Computed values

amorphous In-Ga-Zn oxide (In:Ga:Zn = 1:3:6), In atom (with a share of the trapped electrons; neighbours O at 2.13, 2.14, 2.17 and 2.52 Å; nearest metal Ga at 2.73 Å; 2.66 Å from the defect) at interstitial H (charge -1; as a hydroxyl; nearest metals Ga at 2.4 Å, Zn at 2.6 Å, In at 2.7 Å, In at 2.7 Å and Zn at 3.0 Å) by HSE06 on r2SCAN geometries (remark: such values missed their lab check, which had only other elements; a learned potential made the glass; metals trap two of the electrons, and in HSE06 such forms are almost never as stable as charge +1) => C_Q (e²qQ/h) of ¹¹⁵In 349 MHz, electric field gradient asymmetry parameter 0.38
amorphous InGaZnO₄ quenched at 270 K/ps, In atom (bonded to 6 O; 3.93 Å from the defect) at an O vacancy (charge 0; the missing O was bonded to 1 In, 1 Ga and 2 Zn; nearest metals Ga at 1.5 Å, In at 1.9 Å, Zn at 2.2 Å, Zn at 2.5 Å and In at 3.5 Å) by r2SCAN (remark: such values missed their lab check, which had only other elements; a learned potential made the glass) => C_Q (e²qQ/h) of ¹¹⁵In 147 MHz, electric field gradient asymmetry parameter 0.25
amorphous In-Ga oxide (In:Ga = 1:1), In atom (bonded to 5 O at 2.08 to 2.17 Å), defect-free, quenched sample 4 by HSE06 on r2SCAN geometries (remark: such values missed their lab check, which had only other elements; a learned potential made the glass) => C_Q (e²qQ/h) of ¹¹⁵In 249 MHz
amorphous In-Ga-Zn oxide (In:Ga:Zn = 4:2:3), In atom (bonded to 5 O at 2.02 to 2.33 Å), defect-free, quenched sample 3 by r2SCAN (remark: such values missed their lab check, which had only other elements; a learned potential made the glass) => C_Q (e²qQ/h) of ¹¹⁵In 193 MHz, electric field gradient asymmetry parameter 0.40
amorphous 2:1:1 indium-gallium-zinc oxide, In atom (bonded to 6 O at 2.11 to 2.43 Å), undefected host, quenched structure no. 7 by r2SCAN with semicore states (remark: such values missed their lab check, which had only other elements; a learned potential made the glass) => C_Q (e²qQ/h) of ¹¹⁵In -148 MHz
amorphous 3:1:1 indium-gallium-zinc oxide, In atom (bonded to 5 O; 2.67 Å from the defect) at an O vacancy holding one H (charge +1; as H on metal; the missing O was bonded to 3 In and 1 Ga; nearest metals Ga at 1.7 Å, In at 2.3 Å, In at 2.6 Å, In at 2.7 Å and In at 3.3 Å) by r2SCAN (remark: such values missed their lab check, which had only other elements; a learned potential made the glass) => C_Q (e²qQ/h) of ¹¹⁵In -406 MHz, electric field gradient asymmetry parameter 0.63
amorphous In-Zn-O with In:Zn = 1:5, In atom (bonded to 5 O at 2.10 to 2.23 Å), undefected host, quenched structure no. 2 by r2SCAN with semicore states (remark: such values missed their lab check, which had only other elements; a learned potential made the glass) => C_Q (e²qQ/h) of ¹¹⁵In 198 MHz
amorphous In-Zn-O with In:Zn = 2:1, In atom (bonded to 6 O; 2.81 Å from the defect) at an O vacancy holding one H (charge -1; as H on metal; the missing O was bonded to 3 In and 1 Zn; nearest metals Zn at 1.8 Å, In at 1.8 Å, In at 2.2 Å, Zn at 2.9 Å and In at 3.2 Å) by HSE06 on r2SCAN geometries (remark: such values missed their lab check, which had only other elements; a learned potential made the glass; it may ionize in a larger cell; metals trap two of the electrons, and in HSE06 such forms are almost never as stable as charge +1; the sign means little, as η is near 1) => C_Q (e²qQ/h) of ¹¹⁵In 269 MHz